First-principles data

* HfNb5C4 in C2/m, (100) surface, ending in Nb2C over HfNbC2: r2SCAN work function 4.20 eV